Computed values

* bare Mo(110), inhibitor layer of octylphosphonic acid (bound by OctPO3H2 → PC8H18O3* + ½ H2), 1.54 nm² cell: optB88-vdW//r2SCAN+rVV10 (remark: r2SCAN+rVV10 missed its lab check on layers' densities and losses) differential reaction energy per molecule between coverages of 3.9 and 4.6 nm⁻² -3.70 eV, differential reaction energy per molecule between coverages of 4.6 and 5.2 nm⁻² -2.56 eV, differential reaction energy per molecule between coverages of 5.2 and 5.9 nm⁻² -1.87 eV
* isolated neutral H–B diatomic system, for the lowest-energy unrestricted determinant found: scalar-relativistic r2SCAN ⟨S²⟩ at 0.6 Å 0.00, ⟨S²⟩ at 0.7 Å 0.00, ⟨S²⟩ at 0.8 Å 0.00, ⟨S²⟩ at 0.9 Å 0.00, ⟨S²⟩ at 1 Å 0.00
* amorphous SiO2 with 4.1 OH per nm², reaction O-H* + Mo(PhEt)2 → O-Mo(PhEt)(PhEt·H)* (Mo(PhEt)2 = bis(ethylbenzene)molybdenum) at a full inhibitor layer of trimethoxy(propyl)silane (bound by Si(nPr)(OMe)3 + H* → SiC5H13O2* + CH4O; 2.8 per nm²), 1.45 nm² cell, gas at 10 Pa: transition-state theory on HSE06-D3(BJ)//r2SCAN+rVV10 (remark: not checked against measurements; an unconfirmed saddle; one patch of a glass that a learned potential made; the slab has a lower form; with estimated vibrations) log10[k(250 °C)/s⁻¹] for the adsorbed precursor state reacting -30.3
* amorphous InGaZnO4 generated with a cooling rate of 270 K/ps, Ga atom (neighbours O at 1.83, 1.86, 1.87 and 1.88 Å; nearest metal Zn at 2.89 Å), defect-free, melt-quenched sample 4: HSE06 ΔSCF on r2SCAN geometries (remark: not checked against measurements; a learned potential made the glass) XPS chemical shift ΔE_b of the Ga 2p level relative to its mean in the defect-free film 0.16 eV
* BN (F-43m), interstitial B, charge +2, spin 1/2, about C3v symmetry, nucleus: N with 5 B at 1.48 to 1.71 Å, 1.48 Å from the atom with the most spin, mean of 3 alike: r2SCAN on HSE06 geometries (remark: this charge is never the stable one; in a test radical the isotropic part was over 25% off the all-electron value) isotropic hyperfine parameter A_iso of ¹⁴N 8.91 MHz, b(¹⁴N) in A∥ = a + 2b 2.53 MHz
* clean Ru(0001) surface, reaction AlEt3 → AlEt2* + Et* (AlEt3 = triethylaluminium) at a full inhibitor layer of aniline (bound by aniline → C6H6N* + ½ H2; 1.9 per nm²), 1.57 nm² periodic slab model: optB88-vdW//r2SCAN+rVV10 (remark: not checked against measurements; from a constrained structure, not a true saddle) transition-state energy relative to the separated reactants -0.90 eV, activation energy from the adsorbed state 0.89 eV
* amorphous HfO2 with 6.7 OH per nm², reaction O-H* + Hf(NMe2)4 → O-Hf(NMe2)3* + HNMe2 (Hf(NMe2)4 = tetrakis(dimethylamido)hafnium), 1.19 nm² cell, gas at 10 Pa: transition-state theory on rev-vdW-DF2//r2SCAN+rVV10 (remark: not checked against measurements; one patch of a glass that a learned potential made; with estimated vibrations) E_a for desorption of the gaseous product (Arrhenius, 250 °C) 0.73 eV, 250 °C desorption rate constant of the gaseous product, as log10(k/s⁻¹) 12.2
* diamond cubic Si (Fd-3m), Au on Si's site next to C on Si's site, net spin 0 μB at charge +1 and 1 μB at charge 0: HSE06 (remark: such values missed their lab check) photoluminescence linewidth at 0 K for recombination of a conduction-band electron with the defect in charge state +1 0.11 eV, luminescence band width at 0 K for capture of a hole by the defect with charge 0 0.10 eV
* fluorinated β-Ga2O3(010), with 11.6 F per nm², reaction Ga(dmae)* + 2 F* → Ga vacancy + GaF2(dmae)(g) (dmae = 2-dimethylaminoethoxide) at a top Ga atom (originally bonded to 3 F and 2 O), 1.37 nm² cell: RPBE//r2SCAN+rVV10 (remark: not checked against measurements; the surface is metastable, as it has a lower form) etch product desorption energy 2.00 eV
* Y2Si2O7 (amorphous), reaction Y-O + H2O → Y-OH + H-O of one molecule with one Y-O bond, at one representative 2.37 Å Y–O bond, attacked Y coordinated by 7 O, leaving O by 1 Si and 2 Y at 87° and 129° to that bond: r2SCAN+rVV10 (remark: this method missed its lab check on reaction energies; a learned potential made the glass; other bonds change too; the search is unsure in glasses with a metal; the attacked bond doesn't fully break) Δ_rE relative to the infinitely separated molecule and glass, negative if exoergic -0.09 eV
* amorphous Si46N32C26H28 (SiCN:H, [H] = 21 at.%), reaction Si-C + NH3 → Si-NH2 + H-C of one molecule with one Si-C bond, attack on Si bonded to 2 N and 2 C, cleaving one typical 1.88 Å bond to C that carries 1 H and 3 Si, at 109°, 114° and 116° to that bond: r2SCAN+rVV10 (remark: not checked against measurements; the glass is a bond-switching model; this glass's gap and easiest reactions may be those of defects) reactant complex energy with respect to the isolated molecule and the empty glass -0.64 eV
* corundum (aluminum(III) oxide), C substitutional on O (C(O)), charge +2, atom: C with 2 O at 1.54 to 1.60 Å and 3 Al at 2.02 to 2.14 Å, part of the defect: r2SCAN ΔSCF (remark: such values missed their lab check) initial-state term of ΔE_B(C 1s) (reference: C on the Al site, defect charge +1) -4.68 eV
* α-quartz GeO2 (P3121), N migration by the interstitial mechanism, path: the lowest for long-range travel, charge -1: HSE06 (remark: not checked against measurements) migration energy barrier 2.01 eV